First-principles data

With r²SCAN, we obtain for orthorhombic Co2Ho3Ge3(010) [Cmcm] (terminated by 2 Ho over 2 Ge) a tensile surface stress averaged over directions of 1.2 N/m.
With r²SCAN, we obtain for CrB-type scandium monosilicide(010) (terminated by Sc over Si) a tensile surface stress averaged over directions of 0.9 N/m.
With r2SCAN+rVV10, we obtain for the (100) surface of KAl2(PO4)2(OH)·4H2O [Pba2] (ending in H over O) a tensile surface stress averaged over directions of 0.4 N/m.
With r²SCAN, we obtain for the (100) surface of DyNiSb2 [P4/nmm] (ending in DyNiSb2 over DyNiSb2) a tensile surface stress averaged over directions of 1.5 N/m.
With r²SCAN, we obtain for the (001) surface of ThZn4 [I4/mmm] (ending in half a plane of Zn over Zn) a tensile surface stress averaged over directions of 0.7 N/m.
Calculations on tetragonal NiLaBN(110) [P4/nmm] (terminated by a half layer of Ni over LaBN) with r²SCAN yield a tensile surface stress averaged over directions of 1.5 N/m.
With r²SCAN, we obtain for rhombohedral Mo3N2(10-11) [R-3m] (terminated by N over Mo) a tensile surface stress averaged over directions of 1.2 N/m.
With r²SCAN, we obtain for tetragonal PdLaAsO(102) [P4/nmm] (terminated by PdO over As) a tensile surface stress averaged over directions of 0.8 N/m.
With r²SCAN, we obtain for cubic GaCr3C(111) [Pm-3m] (terminated by a half layer of C over Cr3Ga) a tensile surface stress averaged over directions of 0.2 N/m.
Calculations on L12 Mn3Ge(110) [Pm-3m] (terminated by a half layer of Mn over MnGe) with r²SCAN yield a tensile surface stress averaged over directions of 0.8 N/m.
With r²SCAN, we obtain for the (110) surface of Zr3Cu [P4/mmm] (ending in Zr3Cu over Zr3Cu) a tensile surface stress averaged over directions of 1.8 N/m.
Calculations on orthorhombic ZnLa3O(011) [Imma] (terminated by a half layer of O over La) with r2SCAN+rVV10 yield a tensile surface stress averaged over directions of 1.2 N/m.
Calculations on hexagonal Laves phase Os2Sm(10-10) (terminated by Sm2Os over 2 Os) with r²SCAN yield a tensile surface stress averaged over directions of 4.3 N/m.
With r²SCAN, we obtain for orthorhombic CoYGe2(010) [Cmcm] (terminated by Ge over Y) a tensile surface stress averaged over directions of 0.6 N/m.
With r²SCAN, we obtain for the (20-1) surface of ZnNi2O3(O2) [C2/m] (ending in O over Ni) a tensile surface stress averaged over directions of 0.8 N/m.
With r²SCAN, we obtain for tetragonal Ta2LaLi2O7(001) [I4/mmm] (terminated by a half layer of Li over O) a tensile surface stress averaged over directions of -1.5 N/m.
With r²SCAN, we obtain for the (0001) surface of TmCo3B2 [P6/mmm] (ending in half a plane of Co over TmB2) a tensile surface stress averaged over directions of 1.1 N/m.
With r2SCAN+rVV10, we obtain for β-rhenium tetrachloride(001) (terminated by Cl over Cl and Cl) a tensile surface stress averaged over directions of 0.0 N/m.
With r²SCAN, we obtain for the (20-1) surface of Rh7Bi4S4 [C2/m] (ending in half a plane of Rh over Bi) a tensile surface stress averaged over directions of 2.5 N/m.
With r²SCAN, we obtain for orthorhombic Ta2S(001) [Pbcm] (terminated by a half layer of S over Ta) a tensile surface stress averaged over directions of 1.4 N/m.
With r2SCAN+rVV10, we obtain for monoclinic Ta2K3S11(001) [C2/c] (terminated by S (out of KS2) over KS (out of KS2) and K) a tensile surface stress averaged over directions of 0.1 N/m.
Calculations on monoclinic IrY2O6(10-2) [P21/c] (terminated by O over O and Y) with r²SCAN yield a tensile surface stress averaged over directions of -0.3 N/m.
With r²SCAN, we obtain for orthorhombic Nd3Li4Ge4(011) [Immm] (terminated by LiNd over Ge) a tensile surface stress averaged over directions of 0.6 N/m.
With r²SCAN, we obtain for cubic Be5Pd(100) [F-43m] (terminated by a half layer of Be over 2 Be) a tensile surface stress averaged over directions of 0.4 N/m.